First-principles data

Within DFT-LDA, Pb4ZnS4Se [R3m] is found to have an electron effective mass of 0.67 m0.
Within r²SCAN+SOC, delafossite PdCoO2 [No. 166] (+0.8% biaxial strain in the (10-10) plane) is found to have a density of states N(E) averaged over approximately EF ± 0.2 eV of 0.130 states/eV per atom, a ΔE vs. the undeformed cell of 1.940 meV atom⁻¹ and an average in-plane stress (σxx + σyy)/2 (tensile > 0) of 3.805 GPa.